Simulation summary

Task: estimate the RPBE-D3//r²SCAN+rVV10 result for WF6 adsorbed on hydroxylated monoclinic ZrO2(-111), with 4.5 bridging OH per nm² (coverage 0.75 per nm², intact) (remark: not checked against measurements; a bond of the surface opens).
Answer: adsorption energy (negative if bound) -1.52 eV

Q: What does RPA+rSE@PBEsol//r²SCAN+rVV10 give for H2O on a GaN(0001) slab with NH2 on three out of four top Ga atoms and NH3 on the others (not dissociated, surface concentration 0.95E14 cm-2) (remark: not checked against measurements; the slab has an unscreened polarization field)?
A: The adsorption energy (negative if bound) is -0.32 eV.

Task: estimate the rev-vdW-DF2 result for Si-terminated PtSi(011) slab (axes b < a < c) carrying adsorbed SiF3I (remark: this method missed its lab check).
Answer: adsorption energy (negative if bound) -0.34 eV and formation energy (against HF(g), SiH4(g), HI(g) and H2(g)) -4.76 eV

Q: What does rev-vdW-DF2//r²SCAN+rVV10 give for WF6 on amorphous HfO2 with 6.7 OH/nm² (not dissociated, surface concentration 0.84E14 cm-2) (remark: not checked against measurements; partly dissociated, with a bond stretched by over 18%; one small patch, and a learned potential made the glass; a bond of the surface opens)?
A: The adsorption energy (negative if bound) is -1.47 eV.

Q: What does rev-vdW-DF2 give for SiH4_ads on copper (111) (remark: this method missed its lab check)?
A: The adsorption energy (negative if bound) is -0.28 eV.

Task: estimate the rev-vdW-DF2 result for (benzene)(1,3-cyclohexadiene)ruthenium adsorbed on bare θ-TaN(0001), ending in Ta (not dissociated, surface concentration 1.12E14 cm-2) (remark: the same calculation in r2SCAN+rVV10 missed its lab check; partly dissociated, with a bond stretched by over 18%; the surface is metastable, as it has a lower form).
Answer: adsorption energy (negative if bound) -4.89 eV

Task: estimate the RPBE-D3//r²SCAN+rVV10 result for Hf(NEtMe)4 adsorbed on β-Si3N4(0001) with 6.0 OH and 6.0 NH per nm² (coverage 0.67 per nm², intact) (remark: not checked against measurements; the surface is metastable, as it has a lower form; at best metastable, as a reacted form is lower in r2SCAN+rVV10).
Answer: adsorption energy (negative if bound) -0.97 eV

Task: estimate the vdW-DF2 result for trifluoroacetylacetone (enol) adsorbed on bare NiSi(010), in the setting Pnma, whose b is the shortest axis (not dissociated, surface concentration 0.89E14 cm-2) (remark: not checked against measurements; the thin slab distorts; the surface is metastable, as it has a lower form).
Answer: adsorption energy (negative if bound) -1.44 eV

Task: estimate the ωB97M-V//r²SCAN+rVV10 result for NH on α-cristobalite SiO2(101) with 2.4 trimethylsiloxy and 2.4 OH groups per nm² (not dissociated, surface concentration 0.61E14 cm-2) (remark: not checked against measurements; one of several forms of this termination; at best metastable, as a reacted form is lower in r2SCAN+rVV10).
Answer: adsorption energy (negative if bound) -0.40 eV

Task: estimate the rev-vdW-DF2 result for Co(CO)3(NO) on unpassivated CoSi2(111), Si-Co-Si trilayer-terminated (not dissociated, surface concentration 0.91E14 cm-2) (remark: not checked against measurements; at best metastable, as a reacted form is lower in r2SCAN+rVV10).
Answer: adsorption energy (negative if bound) -1.43 eV

Q: What does RPBE//rev-vdW-DF2 give for the Si-terminated MoSi2(10-11) slab (hexagonal bulk structure) with Mo(PF3)6 adsorbed (remark: the same calculation in rev-vdW-DF2 missed its lab check)?
A: The adsorption energy (negative if bound) is 0.35 eV and the formation energy (against Mo(s), HF(g), PH3(g) and H2(g)) is -7.59 eV.

Q: What does optB88-vdW//rev-vdW-DF2 give for Al(CH3)2Cl on the Al-terminated (001) surface of θ-phase CuAl2 (remark: the same calculation in rev-vdW-DF2 missed its lab check)?
A: The adsorption energy (negative if bound) is -1.39 eV and the formation energy (against Al(s), CH4(g), HCl(g) and H2(g)) is -1.46 eV.

Task: estimate the RPBE//rev-vdW-DF2 result for MoOCl2 adsorbed on Mo(111) (remark: the same calculation in rev-vdW-DF2 missed its lab check).
Answer: adsorption energy (negative if bound) -4.98 eV and formation energy (against Mo(s), HCl(g), H2O(g) and H2(g)) -4.40 eV

Q: What does RPBE//rev-vdW-DF2 give for adsorbed MoF3 on Si-terminated Mo3Si(110) (remark: the same calculation in rev-vdW-DF2 missed its lab check)?
A: The adsorption energy (negative if bound) is -2.59 eV and the formation energy (against Mo(s), HF(g) and H2(g)) is -1.64 eV.

Task: estimate the RPBE//rev-vdW-DF2 result for CHCOH_ads on cobalt (0001) (remark: the same calculation in rev-vdW-DF2 missed its lab check).
Answer: adsorption energy (negative if bound) -2.35 eV and formation energy (against CH4(g), H2O(g) and H2(g)) 3.29 eV

Task: estimate the optB88-vdW//rev-vdW-DF2 result for Si-terminated IrSi(011) slab (axes b < a < c) carrying adsorbed SiCl3CH3 (remark: the same calculation in rev-vdW-DF2 missed its lab check).
Answer: adsorption energy (negative if bound) -0.58 eV and formation energy (against CH4(g), SiH4(g), HCl(g) and H2(g)) -3.04 eV

Task: estimate the rev-vdW-DF2//r²SCAN+rVV10 result for InMe3 adsorbed on Si(100)-(2×1), with one F on each dimer atom (not dissociated, surface concentration 0.85E14 cm-2) (remark: not checked against measurements; at best metastable, as a reacted form is lower in r2SCAN+rVV10).
Answer: adsorption energy (negative if bound) -0.35 eV

Q: What does rev-vdW-DF2 give for adsorbed NbF4 on Si-terminated NbSi2(10-12) (remark: this method missed its lab check; some starts fell apart, so it may be short-lived)?
A: The adsorption energy (negative if bound) is -2.17 eV and the formation energy (against Nb(s), HF(g) and H2(g)) is -4.86 eV.

Q: What does r²SCAN+rVV10//rev-vdW-DF2 give for RuCl4 adsorbed on Ru/Si-terminated CsCl-type RuSi(110) (remark: the same calculation in rev-vdW-DF2 missed its lab check; may be bound too weakly, as this method favours another spin)?
A: The adsorption energy (negative if bound) is -4.60 eV and the formation energy (against Ru(s), HCl(g) and H2(g)) is -2.75 eV.

Q: What does HSE06-D3//r²SCAN+rVV10 give for W(CO)6 adsorbed on bare Ge(100), with buckled dimers (p(2×2)) (coverage 0.78 per nm², intact) (remark: the same calculation in r2SCAN+rVV10 missed its lab check; at best metastable, as a reacted form is lower in r2SCAN+rVV10)?
A: The adsorption energy (negative if bound) is -0.70 eV.

Q: What does r²SCAN+rVV10//rev-vdW-DF2 give for HMe-amd adsorbed on Al/Rh-terminated RhAl(110) (HMe-amd: N,N'-dimethylacetamidine) (remark: the same calculation in rev-vdW-DF2 missed its lab check)?
A: The adsorption energy (negative if bound) is -1.56 eV and the formation energy (against CH4(g), NH3(g) and H2(g)) is 3.59 eV.

Q: What does r²SCAN+rVV10 give for Ru(EtCp)2 adsorbed on bare AlN(10-10) (not dissociated, surface concentration 0.59E14 cm-2) (remark: not checked against measurements; partly dissociated, with a bond stretched by over 18%)?
A: The adsorption energy (negative if bound) is -1.57 eV.

Q: What does ωB97M-V//r²SCAN+rVV10 give for Ti(OiPr)4 adsorbed on 4H-SiC(0001), with one H on each top Si atom (coverage 0.64 per nm², intact) (remark: not checked against measurements)?
A: The adsorption energy (negative if bound) is -0.93 eV.

Task: estimate the r²SCAN+rVV10 result for CHF3 on (2×1) Si0.5Ge0.5(100) with the dimer dangling bonds saturated by chlorine, one Cl per dimer atom (not dissociated, surface concentration 0.82E14 cm-2) (remark: not checked against measurements; one random arrangement of the alloy).
Answer: adsorption energy (negative if bound) -0.20 eV